Simulation summary

orthorhombic Ta₃Pt₄Cu (space group Pmmm), on the lattice of Ta3Ru4Cu by HISS → density of states within about 0.2 eV of the Fermi level 0.490 states/eV per atom